Calculated properties

Si$_{32}$P$_{4}$O$_{74}$ supercell representing PSG with Si/P = 8, one Ar atom, most favorable site in one cell, center to nearest glass atom 3.13 Å before insertion, shortest contact after insertion 3.17 Å for Ar–O; r²SCAN+rVV10 (remark: not checked against measurements; the glass is a bond-switching model); solution energy (from the free gas, negative if bound): -0.25 eV; zero-point correction to the solution energy: 0.01 eV
F/Mo(100) with 2.5 F atoms nm⁻² adsorbed on the originally clean surface, removal of one surface atom as Mo(g), 0.79 nm² supercell; rev-vdW-DF2//r²SCAN+rVV10 (remark: not checked against measurements; a rebuilt layer, which a real surface needn't reach; an upper bound; r2SCAN+rVV10's magnetism here may be an artefact); removal energy (at the easiest site found, with any ligands taken from the surface): 7.01 eV
Co [P63/mmc], cleavage through a sheet of interstitial H in the (0001) plane, 19.12 H per nm² or 1 per primitive cell of the plane, neutral cell, cut between atomic planes 1.98 Å apart; PBEsol (remark: not checked against measurements); relaxed work of separation (both faces together): 3.39 J/m²
dissociation of gaseous TiF(OH)$_{2}$ into TiF(OH) and OH; r²SCAN-D4//ωB97X-D3(BJ) (remark: not checked against measurements); bond dissociation energy at 0 K: 5.16 eV
W/2H-WSe$_{2}$ (adatom on a free-standing monolayer, ε$_{xx}$ = ε$_{yy}$ = +2%); r²SCAN+rVV10 (remark: the same atoms are lower as another defect; not checked against measurements); binding energy of the free neutral atom to the sheet (positive if bound): 2.42 eV
hydroxylated monoclinic HfO2(-111), with 2.3 terminal OH and 2.3 bridging OH per nm², surface O atom (bonded to Hf, and to Hf of the adsorbate; level with the adsorbate-free surface's top heavy atom) beside the adsorbed product of the step O-H* + O-Hf(OMe)3* → (O)2Hf(OMe)2* + MeOH (earlier: Hf(OMe)4 monomer binds at O-H and loses OMe as MeOH), coverage 0.76 per nm²; r²SCAN+rVV10 (remark: the product may have lower forms); bond length O-Hf: 2.01 Å; bond length O-Hf (to the adsorbate): 1.92 Å
pristine β-Si$_{3}$N$_{4}$(0001), surface Si atom (bonded to 3 N, and to F of the adsorbate; 0.2 Å below the adsorbate-free surface's top heavy atom; one of 3 alike) beside reacted WF6 (split into F4W (on N and Si) and 2 × F (on Si)), at a coverage of 0.67/nm²; r²SCAN ΔSCF on r²SCAN+rVV10 geometries (remark: its lab check passed, but had no case like this; the surface is metastable, as it has a lower form; other products may be lower); core-level Si 2p3/2 binding energy (from the vacuum level of the adsorbate-free surface, calibrated to one measured line): 107.40 eV; core-level Si 2p3/2 binding-energy shift (relative to the substrate's own line): 0.59 eV; initial-state part of the Si 2p3/2 shift (relative to the substrate's own line): 0.27 eV; final-state (screening) part of the Si 2p3/2 shift (relative to the substrate's own line): 0.32 eV
HfZrO4 [P-1], Br on O's site, an ordered alloy, on the 2i site with 1 Hf + 2 Zr + 1 O neighbours at a mean 2.20 Å; DD-RSH-CAM (remark: a lower state may be missing; the carriers may be the host's own; a charge may not be stable; this method missed its lab check); transition level above valence band (0/-1): 6.20 eV; transition level below conduction band (0/-1): 0.31 eV
dissociation of gaseous AlH$_{3}$(OH$_{2}$) into AlH$_{3}$ and H$_{2}$O; ωB97M-V//ωB97X-D3(BJ) (remark: not checked against measurements); bond dissociation energy at 0 K: 0.75 eV
monoclinic Hf$_{0.5}$Zr$_{0.5}$O$_{2}$ (P21/c) alloyed with Ce at 6.25% of the metal sites, polar-phase (111) in-plane lattice, ε$_{∥}$ = -1%, this phase in its lowest-energy epitaxial orientation, single quasirandom Hf$_{15}$Zr$_{15}$Ce$_{2}$O$_{64}$ supercell; r²SCAN+rVV10 (remark: the monoclinic phase is strongly distorted); effective coordination number of Ce: 6.4; mean bond length of Ce: 2.256 Å; effective coordination number of Hf: 6.3; mean bond length of Hf: 2.114 Å; effective coordination number of Zr: 6.3; mean bond length of Zr: 2.131 Å
the reaction TaCp(CO)3* → TaCp(CO)2* + CO* on Al-terminated Al3Ta(110); harmonic transition-state theory on RPBE//rev-vdW-DF2; log10 of the forward rate constant in s⁻¹ (200 °C): 3.3; log10 of the forward rate constant in s⁻¹ (300 °C): 5.0; log10 of the forward rate constant in s⁻¹ (400 °C): 6.3; log10 of the backward rate constant in s⁻¹ (300 °C, per site at unit coverages): 3.1
O-adsorbed freestanding monolayer WS$_{2}$, surface coverage 0.72 /nm²; r²SCAN+rVV10; net Bader charge on the adsorbate: -1.24 e; vacuum level shift on adsorption: 0.30 eV; magnitude of the adsorbate's Hirshfeld spin moment: 0.00 μB